DFT results

- triclinic TlAgMnCl5 (thallium silver manganese chloride) in P-1: r2SCAN+U+rVV10 nearest neighbours (Ag–Cl) 2.40 Å, nearest neighbours (Mn–Cl) 2.46 Å, nearest neighbours (Tl–Cl) 3.22 Å
- orthorhombic intermetallic Nb4Mn3Ru in Pmmm: r²SCAN colour CIELAB (L*) 83, colour CIELAB (a*) -1, colour CIELAB (b*) 2, colour CIELAB (C*) 2